Simulation summary

With DFT (r2SCAN), we obtain for hexagonal close-packed Ti a lowest optical phonon frequency at Γ (imaginary shown as negative) of 148.0 cm⁻¹. With DFT (LDA), we obtain for tetragonal NiCuAl2 in P4/mmm, no. 123 a lowest optical phonon frequency at Γ (imaginary shown as negative) of 154.2 cm⁻¹. Calculations on cubic LaZn3 in Pm-3m, no. 221 with DFT (PBEsol) yield a lowest optical phonon frequency at Γ (imaginary shown as negative) of -43.22 cm⁻¹. With DFT (r2SCAN), we obtain for TaNb2 in Fd-3m a lowest optical phonon frequency at Γ (imaginary shown as negative) of 129.1 cm⁻¹, an electron-phonon coupling strength λ of 0.419 and an electron mean free path λ (300 K) of 4.936 nm.